InGaZnO₄ quenched into the amorphous state at 3 K ps⁻¹, O atom (neighbours Ga at 1.86 Å (which has 4 O), Ga at 1.88 Å (4 O), Ga at 1.88 Å (4 O)), melt-quench model no. 3, without defects / DFT-r2SCAN (remark: not checked against measurements; a learned potential made the glass) / initial-state contribution to the O 1s binding energy shift from the average over O atoms in the defect-free film: 0.71 eV